Computed values

Within r2SCAN meta-GGA, Cu-for-Al substitution at the Σ5 (310)[001] symmetric tilt grain boundary in RuAl of CsCl type (0.84 nm² per solute atom) (remark: not checked against measurements) is found to have a min E_seg vs. substitutional solute in bulk RuAl (E_seg < 0: segregation favored) of -0.83 eV.

P substituting for Al at the coincidence interface of RuAl(110) with Ti-terminated TiN(111) (substituting on the most open Al site, one solute atom per 1.64 nm², matched at 13:21 surface cells, rotated by 11.3°, TiN strained by 1.7% and -1.2%) was studied in r2SCAN meta-GGA (remark: not checked against measurements; an idealized interface, with no sites tried inside the TiN), where its ΔE_seg from a substitutional site in bulk RuAl (negative = attractive) equals -0.05 eV.

Within r2SCAN meta-GGA, Ti substituting for Ru at the metastable form of the coincidence interface of RuAl(110) with O-terminated α-quartz SiO2(0001) (substituting for Ru 2.6 Å from the interface plane, one solute atom per 1.26 nm², matched at 10:6 surface cells, rotated by 0°, SiO2 strained by 1.1% and -1%) (remark: not checked against measurements; an idealized interface, with no sites tried inside the SiO2; the partner has distorted; the clean interface may be only metastable; the host has moments that may be an artifact; the interface was relaxed in a higher electronic state) is found to have a ΔE_seg from a substitutional site in bulk RuAl (negative = attractive) of -2.47 eV.